{"compound": "Si on the W site at the (114)[1-10] symmetric tilt grain boundary in C11b WSi2", "system": "antisite areal density 1/0.82 nm⁻²", "method": "GGA-PBEsol", "remark": "not checked against measurements; the antisite atom relaxes over 1 Å off that site", "E_seg at the most stable segregation site, relative to a substitutional site in bulk WSi2 (negative if bound) [eV]": -2.66}